In-Zn-O in the amorphous phase (In:Zn at. ratio 1:5), O atom (bonded to 4 Zn; 2.49 Å from the defect) at an O vacancy holding two H (charge 0; as two H on metals; the missing O was bonded to 4 Zn; nearest metals Zn at 1.9 Å, Zn at 1.9 Å, Zn at 2.3 Å, Zn at 2.4 Å and Zn at 3.1 Å) by r2SCAN (remark: not checked against measurements; a learned potential made the glass; with the core hole its sign may differ) -> ΔE$_B$(O 1s, initial state) with respect to the pristine-film O average -0.14 eV, O 1s binding energy shift in the initial-state approximation, relative to the same atom without the defect -0.13 eV
amorphous In$_2$O$_3$ (a-In$_2$O$_3$), O atom (bonded to 4 In; 3.11 Å from the defect) at interstitial H (charge -1; as H on metal; nearest metals In at 1.9 Å, In at 2.0 Å, In at 2.8 Å, In at 3.0 Å and In at 3.3 Å) by r2SCAN (remark: not checked against measurements; a learned potential made the glass; usually not the lowest form at this charge; without the cell's charged background, about 0.2 eV higher per unit of positive charge; with the core hole its sign may differ) -> ΔE$_B$(O 1s, initial state) with respect to the pristine-film O average 0.60 eV, O 1s binding energy shift in the initial-state approximation, relative to the same atom without the defect 0.10 eV
amorphous Ga-Zn oxide (Ga:Zn = 5:1), O atom (bonded to 3 Ga; 3.62 Å from the defect) at interstitial H (charge -1; as a hydroxyl; nearest metals Ga at 2.5 Å, Ga at 2.5 Å, Ga at 2.5 Å, Zn at 2.6 Å and Ga at 3.2 Å) by r2SCAN (remark: not checked against measurements; a learned potential made the glass; metals trap two of the electrons; without the cell's charged background, about 0.2 eV higher per unit of positive charge; with the core hole its sign may differ) -> ΔE$_B$(O 1s, initial state) with respect to the pristine-film O average 0.63 eV, O 1s binding energy shift in the initial-state approximation, relative to the same atom without the defect -0.40 eV
In-Ga-Zn oxide (amorphous, 3:1:1 metal atomic ratio), O atom (neighbours Ga at 1.89 Å (which has 4 O), Ga at 1.89 Å (4 O), In at 2.21 Å (5 O); 2.49 Å from the defect) at interstitial H (charge -1; as H on metal; nearest metals In at 1.7 Å, Ga at 2.4 Å, Ga at 2.9 Å, In at 2.9 Å and In at 3.2 Å) by r2SCAN (remark: not checked against measurements; a learned potential made the glass; usually not the lowest form at this charge; without the cell's charged background, about 0.2 eV higher per unit of positive charge; with the core hole its sign may differ) -> ΔE$_B$(O 1s, initial state) with respect to the pristine-film O average 0.11 eV, O 1s binding energy shift in the initial-state approximation, relative to the same atom without the defect 0.46 eV
In-Ga-Zn oxide (amorphous, 2:1:3 metal atomic ratio), O atom (bonded to 2 In, 1 Ga and 1 Zn; to 1 In, 1 Ga and 1 Zn without the defect; 3.48 Å from the defect) at interstitial H (charge +1; as a hydroxyl; nearest metals Ga at 2.2 Å, Zn at 2.4 Å, Zn at 2.6 Å, Ga at 2.9 Å and In at 2.9 Å) by r2SCAN (remark: not checked against measurements; a learned potential made the glass; without the cell's charged background, about 0.2 eV higher per unit of positive charge; with the core hole its sign may differ) -> ΔE$_B$(O 1s, initial state) with respect to the pristine-film O average 0.28 eV, O 1s binding energy shift in the initial-state approximation, relative to the same atom without the defect 0.22 eV
In-Ga-Zn oxide (amorphous, 4:1:1 metal atomic ratio), O atom (bonded to 3 In and 1 Ga; 3.65 Å from the defect) at interstitial H (charge -1; as a hydroxyl; nearest metals Zn at 2.4 Å, In at 2.5 Å, Zn at 2.7 Å, In at 2.8 Å and In at 3.0 Å) by r2SCAN (remark: not checked against measurements; a learned potential made the glass; it may ionize in a larger cell; metals trap two of the electrons, and in HSE06 such forms are almost never as stable as charge +1; without the cell's charged background, about 0.2 eV higher per unit of positive charge; with the core hole its sign may differ) -> ΔE$_B$(O 1s, initial state) with respect to the pristine-film O average 0.28 eV, O 1s binding energy shift in the initial-state approximation, relative to the same atom without the defect -0.05 eV
amorphous Ga$_2$O$_3$ (a-Ga$_2$O$_3$), O atom (bonded to 3 Ga; 3.04 Å from the defect) at interstitial H (charge +1; as a hydroxyl; nearest metals Ga at 2.3 Å, Ga at 2.4 Å, Ga at 2.7 Å, Ga at 2.7 Å and Ga at 3.0 Å) by r2SCAN (remark: not checked against measurements; a learned potential made the glass; without the cell's charged background, about 0.2 eV higher per unit of positive charge; with the core hole its sign may differ) -> ΔE$_B$(O 1s, initial state) with respect to the pristine-film O average 0.05 eV, O 1s binding energy shift in the initial-state approximation, relative to the same atom without the defect 0.16 eV
amorphous InGaZnO$_4$ (a-InGaZnO$_4$), O atom (bonded to 1 In, 1 Ga and 1 Zn; 2.45 Å from the defect) at an O vacancy holding one H (charge -1; as H on metal; the missing O was bonded to 2 In, 1 Ga and 1 Zn; nearest metals In at 1.8 Å, Zn at 1.9 Å, Ga at 2.3 Å, In at 2.6 Å and Zn at 3.0 Å) by r2SCAN (remark: not checked against measurements; a learned potential made the glass; it may ionize in a larger cell; metals trap two of the electrons, and in HSE06 such forms are almost never as stable as charge +1; without the cell's charged background, about 0.2 eV higher per unit of positive charge; with the core hole its sign may differ) -> ΔE$_B$(O 1s, initial state) with respect to the pristine-film O average -0.73 eV, O 1s binding energy shift in the initial-state approximation, relative to the same atom without the defect -0.13 eV